SiCl3 adsorbed on the Si-terminated Mo3Si(110) surface pre-covered by 14.8 F nm⁻², simulation cell of 1.35 nm² in the surface plane; r²SCAN+rVV10//rev-vdW-DF2 (remark: the same calculation in rev-vdW-DF2 missed its lab check on clean surfaces; the surface itself rearranges; the layer rearranges into a higher form than its reference, and a lower one may exist; the layer has a lower arrangement that the search missed; may include a further rebuilding of the surface); formation energy relative to HCl(g), SiH4(g) and H2(g) -2.79 eV; change in adsorption energy relative to the clean surface (positive = weaker binding) 0.96 eV
one added water molecule, intact or split into two hydroxyls, in amorphous In-Ga oxide (In:Ga = 2:1), average over sites bordering voids, Fermi level at the conduction band minimum, vs water vapour; DD-PBE0 (remark: a learned potential made the glass; not checked against measurements, and a related check on crystals missed; without dispersion); energy of formation, q = 0, as two hydroxyl groups -0.89 eV; formation enthalpy, charge 0, molecule intact -0.27 eV
interstitial O2 in amorphous In-Zn-O (In:Zn = 1:2), at a site beside a void where it rests at charge 0 as a triplet O2 molecule, with O bonded to Zn at 2.44 Å, and O bonded to Zn at 2.21 Å, Zn at 2.38 Å, Fermi level at the conduction band minimum, against O2 gas; HISS (remark: a learned potential made the glass; not checked against measurements, and a related check on crystals missed; without dispersion; one site in one model); formation energy in charge state -1 -0.15 eV; formation energy in charge state -2 -0.66 eV
CH2CH adsorbed on Al/Ru-terminated RuAl(110); optB88-vdW//rev-vdW-DF2 (remark: the same calculation in rev-vdW-DF2 missed its lab check; some starts fell apart, so it may be short-lived); formation energy relative to CH4(g) and H2(g) 1.51 eV